Na2ZnGeO4 (space group Pc), electrons by HSE06 + spin-orbit coupling -> thermoelectric power at 300 K and a carrier density of 1e+18 cm⁻³ -371 μV/K, thermoelectric power at 300 K and a carrier density of 1e+19 cm⁻³ -184 μV/K, thermoelectric power at 300 K and a carrier density of 1e+20 cm⁻³ -55 μV/K
LaI3 (space group Cmcm), electrons by HSE06 + spin-orbit coupling -> thermoelectric power at 300 K and a carrier density of 1e+18 cm⁻³ -511 μV/K, thermoelectric power at 300 K and a carrier density of 1e+19 cm⁻³ -315 μV/K, thermoelectric power at 300 K and a carrier density of 1e+20 cm⁻³ -132 μV/K, thermoelectric power at 300 K and a carrier density of 1e+21 cm⁻³ -40 μV/K